Simulation summary

| crystal | space group | expt. | theory | θ_D^el [K] |
|---|---|---|---|---|
| ordered Mg0.5Zn0.5Pd | P4/mmm | - | DFT-PBEsol | 325.9 |
| Al7P3AsSb3 | R3m | - | DFT-PBEsol | 363.9 |
| BeZn3S4 (beryllium zinc sulfide) | P-4m2 | - | DFT-PBEsol | 407.3 |
| CGe2Pb2Sn3 | R3m | - | DFT-PBEsol | 185.0 |
| ZrPtO4 (zirconium platinum oxide) | I41md | - | DFT-PBEsol | 442.9 |
| AlP (aluminum phosphide) | Cmc21 | AlP (F-43m): Debye temperature = 687 K (300 K) | DFT (r2SCAN) | 562.0 |
| KN4NaTiW | I-4 | - | MACE-MPA-0 (machine-learned potential) | 292.0 |
| intermetallic Fe4Pd3Pt | C222 | - | EAM (force field) | 299.0 |